{"compound": "Si0.5Ge0.5(100)-(2×1), with one H on each dimer atom", "system": "etch step (*Ge)(*Si)SiH2 → the surface without it + SiH2(g) (SiH2 leaving; once the site has reacted with 1 H2), at the Si that starts bonded to H at 1.49, H at 1.49, Si at 2.35 and Ge at 2.39 Å, whose 2.39 Å bond breaks, whose 2.35 Å bond breaks, 1.22 nm² cell", "method": "rev-vdW-DF2//r2SCAN+rVV10", "remark": "r2SCAN+rVV10 missed its lab check on desorption; one random arrangement of the alloy", "reaction energy (products separated) [eV]": 4.24}
{"compound": "the reaction SiH3Cl* → SiH2Cl* + H* on Ni/Si-terminated NiSi(111) precovered with 2.6 PF3 per nm²", "system": "1.16 nm² cell", "method": "optB88-vdW//rev-vdW-DF2", "remark": "not checked against measurements; an adsorbed state may be short-lived", "reaction energy for separately adsorbed reactants and products [eV]": -1.35}
{"compound": "cleavage of hydrogen from surface-bound CHCHNH, with CHCHN and H both staying adsorbed, on NiAl(100) terminated by aluminum", "method": "optB88-vdW//rev-vdW-DF2", "remark": "not checked against measurements", "reaction energy for separately adsorbed reactants and products [eV]": -0.30}
{"compound": "clean InN(11-20) surface", "system": "reaction SiH4(g) → SiH3* + H* (dissociative adsorption; SiH3 goes to the N atom and H to the In atom) at two bonded surface atoms (bare In and bare N), 1.40 nm² cell", "method": "HSE06-D3(BJ)//r2SCAN+rVV10", "remark": "not checked against measurements", "ΔE_rxn from the separated reactants to the product [eV]": -2.29}